Relaxed structures from a DFT study of Tl on Si's site at the 90° Shockley partial in Si (Fd-3m)

They can include metastable forms and reference structures, such as a clean host or a free molecule. Learned potentials proposed many of the starting structures, and made any amorphous part.

The defect in the dipole's cell (Si575Tl, net moment 0.6 μB), relaxed in r2SCAN:
576
Lattice="18.8433 -18.9121 -0.0004 21.0148 18.9121 -0.0003 0 0 15.3992" pbc="T T T"
Si 23.082 -12.989 0.045
Si 18.666 -12.205 0.041
Si 25.256 -12.156 0.035
Si 11.952 -9.816 0.036
Si 14.182 -9.023 0.001
Si 9.705 -5.785 0.049
Si 30.715 5.96 0.046
Si 26.256 9.061 0.001
Si 28.494 9.867 0.035
Si 15.17 12.169 0.036
Si 21.755 12.212 0.042
Si 17.347 12.994 0.045
Si 21.01 -16.149 0.106
Si 16.553 -15.354 0.095
Si 16.45 -12.991 0.051
Si 7.472 -6.648 0.055
Si 9.694 -3.369 0.069
Si 31.781 -2.864 0.129
Si 5.066 -2.744 0.112
Si 35.356 2.751 0.112
Si 8.648 2.898 0.129
Tl 30.679 3.358 0.103
Si 4.343 3.57 0.104
Si 32.956 6.713 0.054
Si 23.97 13 0.052
Si 17.247 15.344 0.103
Si 23.87 15.36 0.098
Si 19.421 16.161 0.108
Si 37.943 -0.393 0.2
Si 2.48 0.405 0.199
Si 4.737 -0.389 0.265
Si 35.684 0.394 0.268
Si 31.35 -0.578 0.543
Si 9.088 0.62 0.534
Si 29.066 -0.601 1.411
Si 11.358 0.628 1.422
Si 15.742 -0.394 1.686
Si 18.004 0.395 1.748
Si 24.665 0.404 1.689
Si 26.372 -5.92 1.839
Si 26.436 -3.582 1.797
Si 13.148 -3.47 1.823
Si 19.897 -3.54 1.823
Si 28.652 -2.886 1.779
Si 15.448 -2.74 1.816
Si 22.131 -2.736 1.812
Si 22.408 -0.386 1.75
Si 18.281 2.745 1.811
Si 24.935 2.755 1.835
Si 11.776 2.91 1.781
Si 20.515 3.55 1.822
Si 27.22 3.475 1.824
Si 13.989 3.596 1.798
Si 14.053 5.934 1.839
Si 15.295 -9.836 1.93
Si 21.947 -9.842 1.916
Si 28.521 -9.796 1.861
Si 17.525 -9.054 1.918
Si 24.143 -9.035 1.904
Si 30.739 -6.787 1.856
Si 17.559 -6.689 1.874
Si 24.166 -6.691 1.862
Si 19.79 -5.9 1.864
Si 13.085 -5.849 1.879
Si 20.631 5.91 1.864
Si 27.34 5.862 1.873
Si 16.259 6.703 1.861
Si 22.863 6.7 1.873
Si 9.686 6.8 1.857
Si 16.283 9.047 1.905
Si 22.9 9.064 1.918
Si 11.905 9.81 1.861
Si 25.131 9.85 1.931
Si 18.48 9.851 1.917
Si 17.697 -16.141 2.029
Si 19.895 -15.349 2.022
Si 13.084 -13.017 1.981
Si 19.784 -12.992 1.972
Si 15.311 -12.21 1.969
Si 21.983 -12.197 1.963
Si 10.812 -9.017 1.962
Si 10.827 -6.615 1.964
Si 32.918 -5.978 1.965
Si 6.317 -5.88 1.986
Si 32.858 -3.647 2.04
Si 6.243 -3.509 2.024
Si 35 -2.778 2.043
Si 8.465 -2.646 2.031
Si 5.44 2.77 2.039
Si 7.569 3.662 2.04
Si 7.507 5.994 1.966
Si 29.587 6.679 1.968
Si 29.595 9.067 1.982
Si 18.444 12.205 1.965
Si 25.107 12.221 1.971
Si 20.642 13.002 1.974
Si 20.535 15.359 2.025
Si 22.732 16.153 2.031
Si 1.409 -0.398 2.118
Si 39.016 0.41 2.119
Si 34.223 3.52 2.054
Si 34.64 -0.44 2.222
Si 5.804 0.424 2.213
Si 32.067 2.59 2.164
Si 8.084 -0.31 2.393
Si 32.374 0.275 2.442
Si 12.373 -0.303 3.417
Si 28.053 0.32 3.41
Si 25.756 -0.392 3.583
Si 14.666 0.406 3.587
Si 29.646 -3.75 3.729
Si 16.549 -3.538 3.747
Si 23.204 -3.527 3.738
Si 18.809 -2.751 3.744
Si 25.426 -2.736 3.713
Si 12.024 -2.644 3.74
Si 19.078 -0.4 3.68
Si 21.331 0.407 3.681
Si 14.995 2.749 3.715
Si 28.402 2.662 3.724
Si 17.216 3.539 3.739
Si 10.774 3.759 3.73
Si 18.64 -9.838 3.847
Si 25.225 -9.824 3.834
Si 20.855 -9.046 3.836
Si 27.422 -9.049 3.788
Si 14.197 -6.667 3.808
Si 20.886 -6.687 3.793
Si 27.425 -6.73 3.768
Si 29.644 -6.053 3.768
Si 16.451 -5.902 3.794
Si 23.1 -5.884 3.782
Si 21.589 2.76 3.751
Si 23.841 3.549 3.758
Si 17.324 5.896 3.782
Si 23.969 5.912 3.794
Si 10.779 6.064 3.77
Si 12.998 6.74 3.768
Si 19.539 6.698 3.793
Si 26.227 6.676 3.803
Si 13.002 9.06 3.788
Si 19.573 9.057 3.837
Si 15.2 9.835 3.833
Si 21.788 9.85 3.848
Si 16.457 -12.985 3.9
Si 23.082 -12.99 3.894
Si 18.672 -12.199 3.892
Si 25.255 -12.157 3.885
Si 11.928 -9.847 3.884
Si 14.168 -9.048 3.85
Si 7.469 -6.636 3.913
Si 9.705 -5.781 3.901
Si 9.695 -3.367 3.92
Si 30.746 3.375 3.938
Si 30.72 5.797 3.887
Si 32.949 6.665 3.903
Si 26.255 9.06 3.852
Si 28.486 9.885 3.897
Si 15.17 12.169 3.885
Si 21.755 12.212 3.893
Si 17.347 12.995 3.898
Si 23.97 13 3.902
Si 23.87 15.361 3.948
Si 21.009 -16.149 3.956
Si 16.587 -15.344 3.96
Si 31.778 -2.907 3.989
Si 5.067 -2.744 3.963
Si 2.481 0.405 4.05
Si 35.4 2.763 3.976
Si 8.649 2.898 3.977
Si 4.343 3.569 3.953
Si 17.247 15.346 3.961
Si 19.423 16.16 3.959
Si 4.737 -0.389 4.115
Si 37.952 -0.394 4.053
Si 35.699 0.402 4.119
Si 31.337 -0.638 4.407
Si 9.088 0.62 4.383
Si 29.06 -0.619 5.268
Si 11.358 0.629 5.271
Si 15.74 -0.396 5.537
Si 24.68 0.407 5.534
Si 26.431 -3.585 5.647
Si 28.646 -2.9 5.629
Si 22.416 -0.384 5.596
Si 18.001 0.394 5.599
Si 11.774 2.91 5.63
Si 13.987 3.596 5.647
Si 28.521 -9.797 5.711
Si 30.74 -6.787 5.706
Si 17.559 -6.69 5.723
Si 24.165 -6.691 5.712
Si 13.083 -5.854 5.729
Si 19.792 -5.899 5.713
Si 26.371 -5.923 5.688
Si 13.146 -3.474 5.672
Si 19.901 -3.539 5.672
Si 15.446 -2.742 5.666
Si 22.137 -2.734 5.66
Si 18.276 2.744 5.664
Si 24.973 2.753 5.662
Si 20.508 3.549 5.677
Si 27.279 3.483 5.662
Si 14.052 5.934 5.688
Si 20.63 5.909 5.714
Si 27.34 5.864 5.726
Si 16.258 6.703 5.711
Si 22.864 6.701 5.724
Si 9.687 6.8 5.707
Si 11.905 9.809 5.711
Si 13.091 -13.018 5.834
Si 19.787 -12.99 5.823
Si 15.318 -12.21 5.82
Si 21.985 -12.196 5.813
Si 15.293 -9.838 5.78
Si 21.948 -9.841 5.766
Si 17.525 -9.054 5.767
Si 10.813 -9.025 5.811
Si 24.144 -9.035 5.754
Si 10.825 -6.619 5.812
Si 32.922 -5.989 5.819
Si 6.315 -5.874 5.841
Si 7.508 5.994 5.816
Si 29.6 6.629 5.804
Si 16.282 9.047 5.754
Si 29.607 9.037 5.81
Si 22.898 9.065 5.769
Si 25.13 9.848 5.782
Si 18.479 9.851 5.767
Si 18.443 12.205 5.817
Si 25.107 12.221 5.822
Si 20.641 13.003 5.824
Si 17.714 -16.14 5.889
Si 19.908 -15.346 5.878
Si 32.861 -3.661 5.898
Si 6.242 -3.505 5.877
Si 34.988 -2.759 5.89
Si 8.465 -2.645 5.881
Si 31.955 2.661 5.897
Si 5.444 2.771 5.886
Si 34.184 3.52 5.871
Si 7.572 3.663 5.889
Si 20.535 15.36 5.876
Si 22.733 16.153 5.882
Si 1.414 -0.398 5.97
Si 39.022 0.41 5.972
Si 34.622 -0.41 6.064
Si 5.806 0.425 6.063
Si 8.085 -0.309 6.243
Si 32.339 0.322 6.253
Si 12.37 -0.305 7.266
Si 28.054 0.315 7.266
Si 25.757 -0.393 7.435
Si 14.663 0.405 7.436
Si 19.082 -0.399 7.528
Si 21.338 0.408 7.527
Si 27.425 -9.047 7.638
Si 20.885 -6.687 7.643
Si 27.427 -6.727 7.617
Si 29.647 -6.051 7.619
Si 16.451 -5.902 7.643
Si 23.1 -5.884 7.631
Si 29.65 -3.746 7.581
Si 16.551 -3.539 7.596
Si 23.204 -3.527 7.589
Si 18.812 -2.751 7.592
Si 25.426 -2.737 7.564
Si 12.023 -2.646 7.589
Si 14.989 2.748 7.564
Si 28.399 2.659 7.586
Si 21.608 2.76 7.592
Si 17.208 3.539 7.588
Si 23.872 3.547 7.594
Si 10.773 3.758 7.581
Si 17.322 5.896 7.631
Si 23.973 5.911 7.643
Si 10.779 6.063 7.62
Si 12.998 6.739 7.618
Si 19.537 6.698 7.642
Si 13.002 9.059 7.638
Si 23.085 -12.988 7.744
Si 18.672 -12.2 7.741
Si 25.258 -12.155 7.735
Si 11.928 -9.85 7.735
Si 18.638 -9.839 7.697
Si 25.228 -9.822 7.684
Si 14.167 -9.049 7.701
Si 20.853 -9.047 7.685
Si 14.197 -6.667 7.658
Si 9.704 -5.786 7.749
Si 30.716 5.799 7.748
Si 26.229 6.675 7.658
Si 19.571 9.057 7.686
Si 26.256 9.057 7.702
Si 15.201 9.83 7.685
Si 21.785 9.852 7.697
Si 28.495 9.859 7.735
Si 15.172 12.162 7.738
Si 21.754 12.213 7.743
Si 17.344 13.001 7.746
Si 21.025 -16.147 7.805
Si 16.561 -15.348 7.797
Si 16.457 -12.987 7.751
Si 7.474 -6.652 7.755
Si 9.694 -3.37 7.769
Si 31.778 -2.887 7.83
Si 5.066 -2.739 7.812
Si 35.361 2.76 7.812
Si 8.648 2.899 7.828
Si 30.731 3.383 7.773
Si 4.354 3.571 7.803
Si 32.949 6.662 7.754
Si 23.969 13 7.752
Si 17.24 15.355 7.807
Si 23.871 15.361 7.798
Si 19.419 16.163 7.808
Si 37.946 -0.391 7.9
Si 2.485 0.407 7.9
Si 4.74 -0.386 7.965
Si 35.687 0.403 7.969
Si 31.341 -0.609 8.242
Si 9.089 0.621 8.233
Si 29.066 -0.617 9.124
Si 11.358 0.629 9.121
Si 15.74 -0.396 9.384
Si 22.415 -0.384 9.446
Si 18.001 0.394 9.444
Si 24.678 0.406 9.385
Si 26.372 -5.922 9.538
Si 26.433 -3.584 9.498
Si 13.147 -3.473 9.521
Si 19.9 -3.539 9.521
Si 28.648 -2.9 9.481
Si 15.446 -2.742 9.514
Si 22.136 -2.734 9.51
Si 18.276 2.744 9.505
Si 24.972 2.752 9.515
Si 11.774 2.91 9.481
Si 20.508 3.55 9.513
Si 27.278 3.48 9.525
Si 13.987 3.596 9.498
Si 14.052 5.934 9.539
Si 15.293 -9.838 9.631
Si 21.948 -9.841 9.615
Si 28.521 -9.797 9.561
Si 17.525 -9.054 9.617
Si 24.144 -9.035 9.603
Si 30.739 -6.789 9.556
Si 17.559 -6.69 9.573
Si 24.166 -6.691 9.561
Si 13.083 -5.854 9.578
Si 19.792 -5.899 9.563
Si 20.63 5.909 9.561
Si 27.341 5.862 9.581
Si 16.258 6.702 9.562
Si 22.863 6.702 9.571
Si 9.687 6.799 9.557
Si 16.282 9.045 9.606
Si 22.898 9.066 9.616
Si 11.905 9.808 9.561
Si 25.129 9.849 9.63
Si 18.478 9.852 9.615
Si 17.717 -16.139 9.72
Si 19.909 -15.346 9.716
Si 13.091 -13.017 9.686
Si 19.789 -12.99 9.672
Si 15.318 -12.21 9.67
Si 21.986 -12.195 9.662
Si 10.813 -9.025 9.662
Si 10.825 -6.62 9.661
Si 32.919 -5.984 9.665
Si 6.315 -5.875 9.68
Si 32.855 -3.654 9.742
Si 6.242 -3.505 9.721
Si 34.985 -2.757 9.742
Si 8.465 -2.645 9.73
Si 31.957 2.659 9.72
Si 5.444 2.771 9.741
Si 34.184 3.521 9.726
Si 7.572 3.663 9.742
Si 7.508 5.994 9.666
Si 29.6 6.628 9.668
Si 29.608 9.036 9.663
Si 18.443 12.206 9.663
Si 25.106 12.221 9.67
Si 20.64 13.003 9.673
Si 20.534 15.36 9.723
Si 22.732 16.153 9.729
Si 1.413 -0.398 9.816
Si 39.022 0.411 9.817
Si 34.62 -0.408 9.918
Si 5.807 0.425 9.914
Si 8.085 -0.309 10.093
Si 32.337 0.323 10.106
Si 12.373 -0.303 11.115
Si 28.05 0.313 11.119
Si 25.753 -0.395 11.287
Si 14.666 0.406 11.285
Si 29.646 -3.755 11.432
Si 16.549 -3.538 11.445
Si 23.203 -3.527 11.439
Si 18.809 -2.751 11.441
Si 25.425 -2.738 11.415
Si 12.024 -2.644 11.438
Si 19.077 -0.4 11.375
Si 21.33 0.407 11.374
Si 14.995 2.749 11.414
Si 28.398 2.655 11.448
Si 21.587 2.76 11.432
Si 17.217 3.538 11.437
Si 23.839 3.55 11.428
Si 10.773 3.759 11.432
Si 18.641 -9.837 11.546
Si 25.225 -9.824 11.534
Si 27.422 -9.05 11.487
Si 20.855 -9.046 11.535
Si 14.197 -6.666 11.508
Si 20.886 -6.687 11.492
Si 27.424 -6.731 11.467
Si 29.644 -6.057 11.469
Si 16.45 -5.901 11.492
Si 23.1 -5.884 11.481
Si 17.324 5.895 11.481
Si 23.969 5.913 11.49
Si 10.779 6.063 11.47
Si 12.998 6.74 11.468
Si 19.538 6.698 11.491
Si 26.227 6.677 11.51
Si 13.002 9.06 11.489
Si 19.573 9.057 11.535
Si 26.255 9.061 11.549
Si 15.199 9.835 11.535
Si 21.787 9.851 11.547
Si 16.588 -15.344 11.631
Si 16.459 -12.984 11.601
Si 23.082 -12.99 11.594
Si 18.673 -12.198 11.591
Si 25.256 -12.158 11.585
Si 11.928 -9.847 11.586
Si 14.167 -9.047 11.551
Si 7.469 -6.637 11.596
Si 9.705 -5.782 11.597
Si 9.695 -3.368 11.618
Si 35.403 2.767 11.649
Si 30.743 3.372 11.606
Si 30.72 5.796 11.61
Si 32.949 6.665 11.606
Si 28.487 9.885 11.573
Si 15.169 12.169 11.587
Si 21.755 12.212 11.592
Si 17.345 12.998 11.593
Si 23.97 13 11.601
Si 23.87 15.361 11.647
Si 21.011 -16.15 11.655
Si 31.771 -2.895 11.676
Si 5.066 -2.744 11.661
Si 37.949 -0.392 11.746
Si 2.481 0.405 11.749
Si 8.648 2.898 11.679
Si 4.344 3.569 11.653
Si 17.245 15.349 11.651
Si 19.421 16.162 11.656
Si 4.737 -0.389 11.814
Si 35.697 0.407 11.815
Si 31.333 -0.62 12.091
Si 9.089 0.62 12.084
Si 29.053 -0.619 12.98
Si 11.359 0.628 12.971
Si 15.742 -0.394 13.235
Si 24.665 0.404 13.233
Si 26.43 -3.587 13.35
Si 28.646 -2.902 13.33
Si 22.407 -0.385 13.293
Si 18.004 0.395 13.296
Si 24.932 2.756 13.34
Si 11.776 2.91 13.331
Si 13.989 3.596 13.347
Si 28.521 -9.797 13.411
Si 30.739 -6.787 13.407
Si 17.559 -6.689 13.422
Si 24.164 -6.693 13.411
Si 19.791 -5.9 13.412
Si 26.37 -5.925 13.387
Si 13.085 -5.849 13.428
Si 13.148 -3.47 13.371
Si 19.897 -3.54 13.37
Si 15.448 -2.739 13.364
Si 22.131 -2.736 13.358
Si 18.281 2.745 13.359
Si 20.515 3.55 13.369
Si 27.213 3.48 13.351
Si 14.053 5.934 13.389
Si 20.63 5.91 13.412
Si 27.34 5.865 13.43
Si 16.259 6.703 13.411
Si 22.863 6.7 13.422
Si 9.686 6.8 13.407
Si 11.905 9.809 13.412
Si 13.085 -13.016 13.539
Si 19.785 -12.992 13.522
Si 15.313 -12.209 13.519
Si 21.983 -12.198 13.513
Si 15.294 -9.836 13.481
Si 21.946 -9.843 13.465
Si 17.525 -9.054 13.466
Si 10.814 -9.017 13.511
Si 24.142 -9.037 13.453
Si 10.827 -6.615 13.51
Si 32.918 -5.977 13.517
Si 6.317 -5.88 13.534
Si 32.058 2.602 13.46
Si 34.216 3.519 13.544
Si 7.507 5.993 13.516
Si 29.589 6.68 13.502
Si 16.282 9.047 13.454
Si 22.899 9.064 13.466
Si 29.597 9.067 13.49
Si 25.131 9.85 13.48
Si 18.479 9.851 13.465
Si 18.444 12.206 13.512
Si 25.106 12.221 13.52
Si 20.641 13.003 13.523
Si 17.7 -16.141 13.578
Si 19.896 -15.349 13.572
Si 32.857 -3.645 13.593
Si 6.243 -3.509 13.573
Si 34.996 -2.771 13.587
Si 8.465 -2.647 13.58
Si 5.44 2.77 13.589
Si 7.569 3.662 13.591
Si 20.534 15.359 13.573
Si 22.732 16.153 13.58
Si 1.409 -0.398 13.667
Si 39.016 0.41 13.668
Si 34.635 -0.429 13.756
Si 5.805 0.423 13.763
Si 8.084 -0.31 13.943
Si 32.372 0.306 13.928
Si 12.373 -0.304 14.966
Si 27.977 0.274 14.966
Si 25.712 -0.433 15.136
Si 14.666 0.406 15.136
Si 19.082 -0.396 15.228
Si 21.336 0.41 15.227
Si 27.424 -9.045 15.337
Si 20.878 -6.695 15.342
Si 27.428 -6.725 15.318
Si 29.648 -6.045 15.319
Si 16.458 -5.891 15.343
Si 23.09 -5.896 15.331
Si 29.658 -3.739 15.282
Si 16.555 -3.531 15.296
Si 23.185 -3.544 15.289
Si 25.399 -2.764 15.265
Si 18.814 -2.746 15.292
Si 12.024 -2.645 15.289
Si 28.209 2.594 15.27
Si 14.995 2.749 15.264
Si 21.602 2.762 15.292
Si 17.216 3.539 15.288
Si 23.861 3.548 15.294
Si 10.773 3.758 15.281
Si 17.324 5.896 15.331
Si 23.97 5.912 15.342
Si 10.779 6.063 15.32
Si 12.999 6.739 15.318
Si 19.539 6.698 15.342
Si 13.002 9.059 15.338
Si 18.635 -9.844 15.396
Si 25.227 -9.821 15.384
Si 20.849 -9.053 15.385
Si 14.207 -6.649 15.357
Si 26.224 6.679 15.356
Si 19.573 9.057 15.386
Si 15.2 9.835 15.384
Si 21.788 9.85 15.397
